Calculated properties

Q: What does optPBE-vdW give for the (11-20) surface of MgZn2SSe2 in P3m1 (4.0 Å film) (remark: doubtful: it includes the strain energy of another functional's geometry)?
A: The surface energy per unit area is 0.43 J/m^2.

Task: estimate the PET-OMat-S (machine-learned potential) result for the (010) surface plane of NaHgSe in #12 (8.0 Å slab).
Answer: surface energy per unit area 0.17 J/m^2

Task: estimate the LDA result for the (100) surface plane of Ru2Co3 in #12 (3.6 Å slab) (remark: doubtful: it includes the strain energy of another functional's geometry).
Answer: surface energy per unit area 3.47 J/m^2

Q: What does r²SCAN give for the (110) surface plane of Y2NiF8 in #12 (16.5 Å slab)?
A: The surface energy per unit area is 1.13 J/m^2.

Task: estimate the GGA-PBEsol result for the (11-20) surface plane of KPtF6 in #148 (3.7 Å slab).
Answer: surface energy per unit area 0.09 J/m^2

Task: estimate the AM05 result for the (11-20) surface plane of CoNiCu4 in #156 (6.2 Å slab) (remark: doubtful: it includes the strain energy of another functional's geometry).
Answer: surface energy per unit area 2.57 J/m^2

Q: What does mBEEF give for the (010) surface of Mg3LaY2Ir3 in Amm2 (6.3 Å film) (remark: doubtful: it includes the strain energy of another functional's geometry)?
A: The surface energy per unit area is 1.32 J/m^2.

Q: What does WC give for the (11-20) surface of Sn3SeTe2 in P-3m1 (8.7 Å film) (remark: doubtful: it includes the strain energy of another functional's geometry)?
A: The surface energy per unit area is 0.41 J/m^2.

Task: estimate the r²SCAN result for the (100) surface plane of ZrTi4Ir in #12 (8.1 Å slab).
Answer: surface energy per unit area 2.44 J/m^2

Task: estimate the vdW-DF2 result for the (10-11) surface of Hf6Zn7 in R-3m (13.3 Å film) (remark: doubtful: it includes the strain energy of another functional's geometry).
Answer: surface energy per unit area 1.65 J/m^2

Q: What does PET-OMat-S (machine-learned potential) give for the (100) surface of BaPd2P4 in I4/mmm (6.8 Å film)?
A: The surface energy per unit area is 0.49 J/m^2.

Task: estimate the r²SCAN result for the (001) surface plane of CrRu3 in #59 (9.2 Å slab).
Answer: surface energy per unit area 2.72 J/m^2

Q: What does r2SCAN+rVV10 give for the (100) surface plane of Yb3Co in #62 (3.6 Å slab) (remark: doubtful: it includes the strain energy of another functional's geometry)?
A: The surface energy per unit area is 0.90 J/m^2.

Task: estimate the GGA-PBEsol result for the (11-20) surface plane of NaTl2CrCl6 in #164 (6.9 Å slab).
Answer: surface energy per unit area 0.10 J/m^2

Q: What does GGA-PBEsol give for the (110) surface plane of Cs2NaTiCl6 in #225 (7.3 Å slab)?
A: The surface energy per unit area is 0.21 J/m^2.

Q: What does EAM (force field) give for the (110) surface plane of Zr2Al3 in #83 (18.7 Å slab)?
A: The surface energy per unit area is 1.34 J/m^2.

Q: What does MEAM (force field) give for the (100) surface plane of VPd5 in #65 (5.8 Å slab)?
A: The surface energy per unit area is 2.03 J/m^2.

Q: What does r2SCAN+SOC give for the (100) surface plane of Hf2CN in #129 (4.8 Å slab) (remark: doubtful: it includes the strain energy of another functional's geometry)?
A: The surface energy per unit area is 3.65 J/m^2.

Q: What does PET-OMAD-S (machine-learned potential) give for the (0001) surface plane of SrCa8Bi6 in #148 (14.5 Å slab)?
A: The surface energy per unit area is 0.39 J/m^2.

Q: What does BEEF-vdW give for the (100) surface plane of HfV2P in #63 (8.3 Å slab) (remark: doubtful: it includes the strain energy of another functional's geometry)?
A: The surface energy per unit area is 2.68 J/m^2.

Task: estimate the EAM (force field) result for the (11-20) surface plane of FePtPdNi in #160 (6.7 Å slab).
Answer: surface energy per unit area 2.24 J/m^2

Task: estimate the r2SCAN+rVV10 result for the (110) surface plane of SrSn2Te3 in #26 (4.0 Å slab) (remark: doubtful: it includes the strain energy of another functional's geometry).
Answer: surface energy per unit area 0.33 J/m^2

Task: estimate the r²SCAN result for the (001) surface plane of CaPtH4 in #71 (10.2 Å slab).
Answer: surface energy per unit area 0.22 J/m^2

Task: estimate the GGA-PBEsol result for the (11-20) surface of BaCeN2 in P63/mmc (9.1 Å film).
Answer: surface energy per unit area 0.86 J/m^2

Q: What does r²SCAN give for the (100) surface plane of alpha-V2O5 (8.8 Å slab)?
A: The surface energy per unit area is 0.76 J/m^2.

Q: What does CHGNet 0.3.0 (machine-learned potential) give for the (110) surface plane of In2NAs in #26 (16.9 Å slab)?
A: The surface energy per unit area is 0.19 J/m^2.

Task: estimate the r2SCAN+SOC result for the (001) surface of ZrGa2Al3 in C2/c (11.7 Å film).
Answer: surface energy per unit area 0.81 J/m^2

Q: What does PET-MAD-S 1.6 (machine-learned potential) give for the (010) surface of MgTi4N5 in Immm (8.4 Å film)?
A: The surface energy per unit area is 1.36 J/m^2.

Task: estimate the BLYP result for the (100) surface plane of TiIr2Ga in #139 (4.1 Å slab) (remark: doubtful: it includes the strain energy of another functional's geometry).
Answer: surface energy per unit area 1.41 J/m^2

Q: What does PET-OMAD-S (machine-learned potential) give for the (100) surface plane of Li4CuNBr2 in #71 (9.1 Å slab)?
A: The surface energy per unit area is 0.83 J/m^2.

Task: estimate the GGA-PBEsol result for the (100) surface plane of HPN2 in #19 (9.3 Å slab).
Answer: surface energy per unit area 2.01 J/m^2

Q: What does GGA-PBEsol give for the (100) surface plane of Ca2In3 in #43 (5.4 Å slab)?
A: The surface energy per unit area is 0.75 J/m^2.